crystal	space group	case	functional	remark	result
CH10AlFN2O6P2	Cmcm	S on F's site	HSE06 hybrid DFT	-	transition level above valence band (0/-1) 3.63 eV; transition level below conduction band (0/-1) 3.70 eV
Ba2Si	Pnma, orthorhombic	N at the Si position	HSE06 hybrid DFT	further charges may be stable	transition level above valence band (+1/0) 0.30 eV; transition level below conduction band (+1/0) 0.00 eV
LaS2	Pnma	F on S's site, site 4c at 0.1 0.25 0.66	DD-RSH-CAM	-	transition level above valence band (+1/-1) 1.14 eV; transition level below conduction band (+1/-1) 0.28 eV
orthorhombic SnSrO3	Pnma, orthorhombic	native Sr interstitial	r2SCAN with HSE06 band edges	further charges may be stable	transition level above valence band (+2/+1) 3.46 eV; transition level below conduction band (+2/+1) 0.08 eV; transition level above valence band (+1/0) 3.51 eV; transition level below conduction band (+1/0) 0.02 eV
C10H14N8O4S2	P21/c, monoclinic	missing H atom, site 4e at 0.43 0.11 0.42	DD-RSH-CAM	-	transition level above valence band (+2/+1) 0.15 eV; transition level below conduction band (+2/+1) 6.87 eV; transition level above valence band (+1/0) 1.37 eV; transition level below conduction band (+1/0) 5.64 eV; transition level above valence band (0/-1) 3.85 eV; transition level below conduction band (0/-1) 3.17 eV
palmierite-type Ba3P2O8	-	S at the O position, site 6c at 0 0 0.33	DD-RSH-CAM	-	transition level above valence band (+2/0) 2.87 eV; transition level below conduction band (+2/0) 6.19 eV; transition level above valence band (0/-2) 7.70 eV; transition level below conduction band (0/-2) 1.35 eV
GaNi2Ti2Sb	I-42d, tetragonal	missing Sb atom	r2SCAN with HSE06 band edges	further charges may be stable	transition level above valence band (+1/0) 0.49 eV; transition level below conduction band (+1/0) 0.22 eV
Zr2ON2	P1, triclinic	missing O atom, site 1a at 0.52 0.06 0.84	r2SCAN with HSE06 band edges	further charges may be stable	transition level above valence band (+2/+1) 1.53 eV; transition level below conduction band (+2/+1) 1.11 eV; transition level above valence band (+1/0) 2.08 eV; transition level below conduction band (+1/0) 0.57 eV
ZrAc2Cs2Se6	C2/m, monoclinic	N at the Se position, site 4i at 0.23 0 0.31	HSE06 hybrid DFT	-	transition level above valence band (+2/+1) 0.35 eV; transition level below conduction band (+2/+1) 2.33 eV; transition level above valence band (+1/-1) 0.72 eV; transition level below conduction band (+1/-1) 1.96 eV
MgSr2BaSi2O8	P-3m1, trigonal	K at the Ba position	r2SCAN with HSE06 band edges	further charges may be stable	transition level above valence band (0/-1) 1.32 eV; transition level below conduction band (0/-1) 5.34 eV
cotunnite-type CaH2	Pnma	interstitial Ca	HSE06 hybrid DFT	-	transition level above valence band (+2/+1) 3.02 eV; transition level below conduction band (+2/+1) 1.04 eV; transition level above valence band (+1/0) 3.29 eV; transition level below conduction band (+1/0) 0.76 eV
NaCaSiO4H	P21, monoclinic	Al at the Si position	r2SCAN with HSE06 band edges	further charges may be stable	transition level above valence band (0/-1) 1.95 eV; transition level below conduction band (0/-1) 4.35 eV